compound, symmetry, case, functional, remark, result
Nb1 O8 Ti3, Cm, "neutral O vacancy (site 3 of 8), periodic cell with 36 atoms", r²SCAN, -, density of states within about 0.4 eV of the Fermi energy 0.472 states/eV per atom
Al3 Ga4 In1 P6 Sb2, Pm, -, r²SCAN, doubtful: the gap is so narrow that the bands may be inverted, CBM effective mass 0.14 m_0